Calculated properties

* CdSn7O8 (Amm2), neutral Sn vacancy (site 3 of 5), 32-atom cell, from the pure elements: SCAN+rVV10 (remark: doubtful: it includes the strain energy of another functional's geometry) E$_{f}$ 2.20 eV
* Y$_{3}$Sc$_{4}$N$_{7}$ (#166), neutral scandium vacancy defect (site 2 of 2), pure-element reservoirs, 42-atom supercell: PET-OMat-S+D3(BJ) (machine-learned potential) E$_{f}$ 9.55 eV
* La$_{3}$CoGa$_{3}$Ge$_{2}$ (#157), neutral gallium on the lanthanum site, pure-element reservoirs, 27-atom supercell: PET-OMat-S (machine-learned potential) E$_{f}$ 2.28 eV
* Cd7STe6 (R3m), neutral Cd vacancy (site 5 of 7), 42-atom cell, from the pure elements: r2SCAN meta-GGA E$_{f}$ 3.15 eV
* Zr$_{5}$Sn$_{3}$S (#193), neutral tin self-interstitial, pure-element reservoirs, 36-atom supercell: r2SCAN meta-GGA E$_{f}$ 5.63 eV
* Sr2Ir4SnSb3 (P-4m2), neutral Sb vacancy (4-fold site), 30-atom cell, from the pure elements: r²SCAN-L (remark: doubtful: it includes the strain energy of another functional's geometry) E$_{f}$ 2.25 eV
* CaMg4Sn3 (P4/mmm), neutral Mg vacancy, 32-atom cell, from the pure elements: r2SCAN meta-GGA E$_{f}$ 0.72 eV
* Hf$_{4}$ZrSe$_{8}$Te$_{2}$ (#156), neutral hafnium vacancy defect (site 2 of 4), pure-element reservoirs, 45-atom supercell: rVV10 E$_{f}$ 4.22 eV
* GaAl$_{6}$PAs$_{6}$ (#160), neutral phosphorus self-interstitial, pure-element reservoirs, 42-atom supercell: DFT-LDA (remark: doubtful: it includes the strain energy of another functional's geometry) E$_{f}$ 2.39 eV
* Mg$_{4}$Ag$_{3}$Sn (#166), neutral silver on the magnesium site (next to 7 Ag, 6 Mg and 1 Sn), pure-element reservoirs, 32-atom supercell: TM (remark: doubtful: it includes the strain energy of another functional's geometry) E$_{f}$ 0.29 eV
* Sr$_{3}$MgAl$_{8}$ (#160), neutral strontium on the magnesium site, pure-element reservoirs, 48-atom supercell: TM (remark: doubtful: it includes the strain energy of another functional's geometry) E$_{f}$ -1.16 eV
* HfPt2S3Se3 (P3m1), neutral S-on-Pt antisite (next to 6 S), 36-atom cell, from the pure elements: HSE06+D3(BJ) (remark: doubtful: it includes the strain energy of another functional's geometry) E$_{f}$ 3.28 eV
* IrGeP (#31), neutral germanium on the iridium site, pure-element reservoirs, 24-atom supercell: r2SCAN meta-GGA E$_{f}$ 3.92 eV
* PdAu2Ag5 (Pbam), neutral Au vacancy, 32-atom cell, from the pure elements: WC (remark: doubtful: it includes the strain energy of another functional's geometry) E$_{f}$ 1.48 eV
* Zr3MoRu2Si3 (Cm), neutral Si vacancy (next to 1 Mo, 2 Ru and 6 Zr), 27-atom cell, from the pure elements: HSE06 hybrid DFT (remark: doubtful: it includes the strain energy of another functional's geometry) E$_{f}$ 4.32 eV
* MgMnSn$_{4}$ (#69), neutral manganese self-interstitial, pure-element reservoirs, 24-atom supercell: DFT (PBEsol) E$_{f}$ 1.06 eV
* CdHg6ZnS8 (P-42m), neutral Hg vacancy (site 1 of 3), 32-atom cell, from the pure elements: MACE-MPA-0 (machine-learned potential) E$_{f}$ 1.79 eV
* Nb3WSi2C6 (P3m1), neutral Si vacancy (site 1 of 2), 36-atom cell, from the pure elements: DFT (PBEsol) E$_{f}$ 4.31 eV
* Si2GeSn (Ama2), neutral Sn vacancy, 32-atom cell, from the pure elements: rev-vdW-DF2 (remark: doubtful: it includes the strain energy of another functional's geometry) E$_{f}$ -0.81 eV
* Mg$_{3}$Y$_{3}$AgCuZn (#174), neutral zinc self-interstitial, pure-element reservoirs, 27-atom supercell: DFT (PBEsol) (remark: doubtful: a label or description may not fit the structure that was computed) E$_{f}$ 0.66 eV
* NaCaIrH$_{6}$ (#216), neutral sodium vacancy defect, pure-element reservoirs, 72-atom supercell: DFT (PBEsol) E$_{f}$ 4.20 eV
* TaPd$_{9}$Zn$_{2}$ (#123), neutral palladium vacancy defect (site 4 of 4), pure-element reservoirs, 48-atom supercell: DFT (PBEsol) E$_{f}$ 1.97 eV
* WTiSi$_{3}$C$_{5}$ (#156), neutral silicon vacancy defect (site 3 of 3), pure-element reservoirs, 40-atom supercell: HSE06 hybrid DFT (remark: doubtful: it includes the strain energy of another functional's geometry) E$_{f}$ 5.25 eV
* HfTiMoCo (#216), neutral molybdenum on the hafnium site, pure-element reservoirs, 32-atom supercell: DFT (PBEsol) E$_{f}$ 0.05 eV
* Ba$_{2}$SrV$_{2}$O$_{8}$ (#166), neutral oxygen vacancy defect (2-fold site), pure-element reservoirs, 26-atom supercell: DFT (PBEsol) (remark: doubtful: the cell's symmetry or starting geometry may have kept it from a lower structure) E$_{f}$ 5.32 eV
* In4Sn5 (I4/mmm), neutral Sn vacancy (next to 6 In and 6 Sn), 27-atom cell, In-rich: DFT (PBEsol) E$_{f}$ 0.49 eV
* RhCo2Pt (P4/mmm), neutral Pt vacancy, 32-atom cell, from the pure elements: MACE-MPA-0 (machine-learned potential) E$_{f}$ 2.34 eV
* In$_{2}$Ga$_{2}$P$_{3}$Sb (#1), neutral phosphorus vacancy defect (next to 2 Ga and 2 In), pure-element reservoirs, 32-atom supercell: r2SCAN meta-GGA E$_{f}$ 2.18 eV
* Ta$_{2}$Nb$_{5}$Pd (#139), neutral tantalum on the palladium site, pure-element reservoirs, 32-atom supercell: r²SCAN+SOC E$_{f}$ 0.43 eV
* Sc$_{6}$RuP$_{2}$ (#157), neutral scandium vacancy defect (12-fold site), pure-element reservoirs, 27-atom supercell: PET-MAD-S 1.6 (machine-learned potential) E$_{f}$ 1.67 eV
* In$_{5}$GaSe$_{6}$ (#156), neutral gallium on the indium site (site 4 of 5), pure-element reservoirs, 36-atom supercell: PET-OMAD-S+D3(BJ) (machine-learned potential) E$_{f}$ -0.12 eV
* Ga$_{5}$Al$_{3}$Se$_{4}$S$_{4}$ (#156), neutral sulfur vacancy defect (site 2 of 4), pure-element reservoirs, 48-atom supercell: rVV10 E$_{f}$ 3.15 eV